Calculated properties

With MS1, we obtain for Zn2LaBaSi2 [P-3m1] ((0001) biaxial strain, ε = +1%) a density of states within about 0.2 eV of the Fermi level of 0.515 states/eV per atom.